Simulation summary

SiSbSe₃ [#148]; PBEsol+D3(BJ); volume per atom: 24.0 Å^3/atom
Pt₂Au [#164]; HSE12; volume per atom: 15.8 Å^3/atom
SrMg₂N₂ [#164], +1% isotropic strain within the (0001) plane; AM05; volume per atom: 14.5 Å^3/atom
BaCaMgTe₃ [#63], -3% isotropic strain within the (100) plane; PET-OMat-S (machine-learned potential); volume per atom: 34.0 Å^3/atom
ordered SrTi₀.₅Zr₀.₅O₃ [#12]; HISS; volume per atom: 12.7 Å^3/atom
Ba₃Be₃AsP₂H₃ [#146]; r²SCAN+D3(BJ)-ATM; volume per atom: 17.5 Å^3/atom
Y₃AuCu₂ [#123]; PBEsol; volume per atom: 20.9 Å^3/atom
Sc₂Co₃Ga [#166], under 10 GPa; CHGNet 0.3.0 (machine-learned potential); volume per atom: 13.3 Å^3/atom
BeCu₂SnSe₂S₂ [#5]; r2SCAN; volume per atom: 19.9 Å^3/atom
CrB-type YSi; LDA; volume per atom: 20.5 Å^3/atom
TiNbSn₂As₂ [#99]; BEEF-vdW; volume per atom: 20.4 Å^3/atom
NaLuPo₂ [#166]; r2SCAN; volume per atom: 33.1 Å^3/atom